Compound	Space group	System	Theory	a-axis length [Å]	Unit cell dimension c [Å]	Doped-site bond distance d_avg, averaged over the 8 nearest neighbours [Å]	Atomic volume change ΔΩ/Ω_0 [%]
Zn2CuIrSc4	#166	Zr-on-Sc substitution (next to 1 Cu, 3 Ir and 4 Zn), 1 in 16	DFT (r2SCAN)	4.633	22.69	2.831	0.297